First-principles data

Formula, System, Functional, Remark, Result
CCH2CH2CCCHCHC* → CCH2CH2C* + CCHCHC* on Ir(111) precovered with 3.9 N atoms/nm², surface cell area 1.03 nm², harmonic transition-state theory on rev-vdW-DF2, this method missed its lab check on clean surfaces' barriers, "log10 of the forward rate constant in s⁻¹ (200 °C) -3.6; log10 of the forward rate constant in s⁻¹ (300 °C) -0.7; log10 of the forward rate constant in s⁻¹ (400 °C) 1.4; log10 of the backward rate constant in s⁻¹ (300 °C, per site at unit coverages) -0.3"
"loss of one I atom from adsorbed SiF2I2 to the surface, forming SiF2I* and I*, on Si-terminated Mo5Si3(110)", -, harmonic transition-state theory on r2SCAN+rVV10//rev-vdW-DF2, the same calculation in rev-vdW-DF2 missed its lab check on barriers, "log10 of the forward rate constant in s⁻¹ (200 °C) 10.2; log10 of the forward rate constant in s⁻¹ (300 °C) 10.6; log10 of the forward rate constant in s⁻¹ (400 °C) 10.9; log10 of the backward rate constant in s⁻¹ (300 °C, per site at unit coverages) -5.9; log10 of the reaction probability per collision from the gas (300 °C) -1.6"
MoCl5* + Si* → MoCl4* + SiCl* step on Si-terminated Mo3Si(110) bearing a Si precoverage of 8.9 atoms per nm², surface cell area 1.35 nm², harmonic transition-state theory on RPBE//rev-vdW-DF2, "it may split as it lands; may be too fast, as any rise to the separated fragments isn't counted", "log10 of the forward rate constant in s⁻¹ (200 °C, per site at unit coverages) 5.0; log10 of the forward rate constant in s⁻¹ (300 °C, per site at unit coverages) 6.4; log10 of the forward rate constant in s⁻¹ (400 °C, per site at unit coverages) 7.4"
the reaction SiHCl3* → SiCl3* + H* on Si-terminated tetragonal MoSi2(112) precovered with 8.1 CO per nm², 1.24 nm² cell, harmonic transition-state theory on r2SCAN+rVV10//rev-vdW-DF2, "the same calculation in rev-vdW-DF2 missed its lab check on clean surfaces' barriers; the surface itself rearranges; the layer rearranges into a lower form than its reference; an adsorbed state may be short-lived; the layer has a lower arrangement that the search missed; counts from the reactant's rearranged layer; the top may be too high, as its layer is in a higher form than the reactant's; may include a further rebuilding of the surface; only an estimate, as no saddle converged; may be too fast, as any rise to the separated fragments isn't counted", log10 of the forward rate constant in s⁻¹ (200 °C) 3.7; log10 of the forward rate constant in s⁻¹ (300 °C) 5.1; log10 of the forward rate constant in s⁻¹ (400 °C) 6.1
elementary reaction CCHCHCHC* → CHCHC* + CHC* on the Sc–Si termination of ScSi(010) (indices for a cell with c < a < b), -, harmonic transition-state theory on rev-vdW-DF2, this method missed its lab check on barriers; a much lower path may exist, "log10 of the forward rate constant in s⁻¹ (200 °C) -4.2; log10 of the forward rate constant in s⁻¹ (300 °C) -1.1; log10 of the forward rate constant in s⁻¹ (400 °C) 1.1; log10 of the backward rate constant in s⁻¹ (300 °C, per site at unit coverages) 2.2"
the reaction Ta(CH3O)4(NH3)* → Ta(CH3O)4* + NH3* on N-terminated ε-TaN(10-11), -, harmonic transition-state theory on rev-vdW-DF2, this method missed its lab check on barriers, "log10 of the forward rate constant in s⁻¹ (200 °C) 7.6; log10 of the forward rate constant in s⁻¹ (300 °C) 8.8; log10 of the forward rate constant in s⁻¹ (400 °C) 9.7; log10 of the backward rate constant in s⁻¹ (300 °C, per site at unit coverages) -1.6"
reaction Ni(tmeda)Cl2* → Ni(CH3N(CH2)CH2CH2N(CH3)CH3)Cl2* + H* on Al-terminated Ni2Al3(10-11), tmeda: tetramethylethylenediamine, harmonic transition-state theory on r2SCAN+rVV10//rev-vdW-DF2, "the same calculation in rev-vdW-DF2 missed its lab check on barriers; may be bound too weakly, as this method favours another spin; it probably has a faster way to split", "log10 of the forward rate constant in s⁻¹ (200 °C) -0.4; log10 of the forward rate constant in s⁻¹ (300 °C) 1.9; log10 of the forward rate constant in s⁻¹ (400 °C) 3.5; log10 of the backward rate constant in s⁻¹ (300 °C, per site at unit coverages) -1.7; log10 of the reaction probability per collision from the gas (300 °C) 0.0"
cyclo[C(CHCH)CH(O)CHCHCH]_ads → cyclo[C(CHC)CH(O)CHCHCH]_ads + H_ads at the rhodium (100) surface, -, harmonic transition-state theory on r2SCAN+rVV10//rev-vdW-DF2, the same calculation in rev-vdW-DF2 missed its lab check on barriers, "log10 of the forward rate constant in s⁻¹ (200 °C) 8.8; log10 of the forward rate constant in s⁻¹ (300 °C) 9.6; log10 of the forward rate constant in s⁻¹ (400 °C) 10.2; log10 of the backward rate constant in s⁻¹ (300 °C, per site at unit coverages) 7.1"
CH2C(CH)NH(ads) → CH2C(CH)N(ads) + H(ads) on Al/Cu-terminated θ-CuAl2(101), -, harmonic transition-state theory on optB88-vdW//rev-vdW-DF2, the same calculation in rev-vdW-DF2 missed its lab check on barriers; a pose that displaces a surface atom is lower, log10 of the forward rate constant in s⁻¹ (200 °C) 3.5; log10 of the forward rate constant in s⁻¹ (300 °C) 5.2; log10 of the forward rate constant in s⁻¹ (400 °C) 6.3
reaction Sc(Me-amd)3* → Sc(Me-amd)2* + Me-amd* on Al/Sc-terminated Al3Sc(111) precovered with 6.9 CH3 per nm², "2.03 nm² cell, Me-amd: N,N'-dimethylacetamidinate", harmonic transition-state theory on rev-vdW-DF2, "this method missed its lab check on clean surfaces' barriers; the layer rearranges into a higher form than its reference, and a lower one may exist; no saddle, and the path may rise further; may be too fast, as any rise to the separated fragments isn't counted", "log10 of the forward rate constant in s⁻¹ (200 °C) -6.1; log10 of the forward rate constant in s⁻¹ (300 °C) -3.7; log10 of the forward rate constant in s⁻¹ (400 °C) -2.0; log10 of the reaction probability per collision from the gas (300 °C, if the layer doesn't block it) -16.3"
reaction Hf(N(CH3)2)3(NH3)* → Hf(N(CH3)2)2(NH3)* + N(CH3)2* on Hf/N-terminated HfN(100), -, harmonic transition-state theory on r2SCAN+rVV10//rev-vdW-DF2, the same calculation in rev-vdW-DF2 missed its lab check on barriers, "log10 of the forward rate constant in s⁻¹ (200 °C) 8.6; log10 of the forward rate constant in s⁻¹ (300 °C) 9.6; log10 of the forward rate constant in s⁻¹ (400 °C) 10.2; log10 of the backward rate constant in s⁻¹ (300 °C, per site at unit coverages) 2.7"
reaction Ni(CO)4* → Ni(CO)3* + CO* on Ni-terminated δ-Ni2Si(100) (axes b < a < c) precovered with 13.4 Si per nm², surface cell area 1.05 nm², harmonic transition-state theory on optB88-vdW//rev-vdW-DF2, "the same calculation in rev-vdW-DF2 missed its lab check on clean surfaces' barriers; the surface itself rearranges; may be too fast, as any rise to the separated fragments isn't counted", log10 of the forward rate constant in s⁻¹ (200 °C) 8.3; log10 of the forward rate constant in s⁻¹ (300 °C) 9.0; log10 of the forward rate constant in s⁻¹ (400 °C) 9.6
SiH3OC(CH3)(CHC(CH3)(O))* → SiH2OC(CH3)(CHC(CH3)(O))* + H* on Ni/Si-terminated NiSi(010) (axes b < a < c), -, harmonic transition-state theory on rev-vdW-DF2, "this method missed its lab check on barriers; a lower, chelated state may have been missed; the barrier may be too low, as DFT didn't follow the whole path", log10 of the forward rate constant in s⁻¹ (200 °C) 11.9; log10 of the forward rate constant in s⁻¹ (300 °C) 12.2; log10 of the forward rate constant in s⁻¹ (400 °C) 12.3
elementary step Ti(N(CH3)2)4* → Ti(N(CH3)2)3* + N(CH3)2* on an I-precovered (5.5 nm⁻²) Si-terminated C54-TiSi2(111) slab, surface cell area 1.82 nm², harmonic transition-state theory on optB88-vdW//rev-vdW-DF2, "the same calculation in rev-vdW-DF2 missed its lab check on clean surfaces' barriers; the barrier may be too high, as the path starts above the reactants' lowest state; the layer rearranges into a higher form than its reference, and a lower one may exist; may be too fast, as any rise to the separated fragments isn't counted", log10 of the forward rate constant in s⁻¹ (200 °C) 5.6; log10 of the forward rate constant in s⁻¹ (300 °C) 6.4; log10 of the forward rate constant in s⁻¹ (400 °C) 6.9
reaction W((CH3)3CN)2(N(CH3)2)2* → W((CH3)3CN)(N(CH3)2)2* + (CH3)3CN* on Si-terminated tetragonal WSi2(112), -, harmonic transition-state theory on r2SCAN+rVV10//rev-vdW-DF2, the same calculation in rev-vdW-DF2 missed its lab check on barriers, "log10 of the forward rate constant in s⁻¹ (200 °C) -11.6; log10 of the forward rate constant in s⁻¹ (300 °C) -7.4; log10 of the forward rate constant in s⁻¹ (400 °C) -4.4; log10 of the backward rate constant in s⁻¹ (300 °C, per site at unit coverages) -18.3; log10 of the reaction probability per collision from the gas (300 °C) -0.3"
the reaction Mo(CH2CHCH2)Cp(CO)2* + O* → Mo(cyclo[CCHCHCHCH])(CH2CHCH2)(CO)2* + OH* on Mo(110) precovered with 9.1 O per nm², 1.75 nm² cell, harmonic transition-state theory on r2SCAN+rVV10//rev-vdW-DF2, "the same calculation in rev-vdW-DF2 missed its lab check on clean surfaces' barriers; may be too fast, as any rise to the separated fragments isn't counted", "log10 of the forward rate constant in s⁻¹ (200 °C, per site at unit coverages) -7.1; log10 of the forward rate constant in s⁻¹ (300 °C, per site at unit coverages) -3.8; log10 of the forward rate constant in s⁻¹ (400 °C, per site at unit coverages) -1.5"